Tl3InBr6 in P42/m
functional: r2SCAN+rVV10
formation enthalpy: -1.00 eV atom⁻¹

S1 Sc1 Y1 in Pmmn, no. 59
functional: r2SCAN
formation enthalpy: -1.40 eV atom⁻¹

Cu1 Hf5 Sn3 in P6$_{3}$/mcm, no. 193
functional: r2SCAN
formation enthalpy: -0.42 eV atom⁻¹

Au4 Ca1 Mg2 Sc1 in R$\bar{3}$m, no. 166
functional: r2SCAN
formation enthalpy: -0.73 eV atom⁻¹

Au3 C3 Ta2 V4 in C2/c, no. 15
functional: r2SCAN
formation enthalpy: -0.46 eV atom⁻¹

C1 Co6 N1 Zn2 in P4/mmm, no. 123
functional: r2SCAN
formation enthalpy: 0.03 eV atom⁻¹

O4 Pb1 Tc1 in P2$_{1}$/c, no. 14
functional: r2SCAN
formation enthalpy: -1.45 eV atom⁻¹

Fe1 Ni12 Zn3 in P4/mmm, no. 123
functional: r2SCAN
formation enthalpy: -0.12 eV atom⁻¹